Calculated properties

| compound | space group | method | remark | mixing energy relative to Hf4PtCu and Zr4PtCu in the Cmmm structure [meV/atom] |
|---|---|---|---|---|
| ordered Hf0.5Zr3.5PtCu | Cm, monoclinic | r²SCAN | doubtful: the cells may differ in a second way, such as a distortion that only some of them made, so their differences needn't come from the stated change | 0.287 |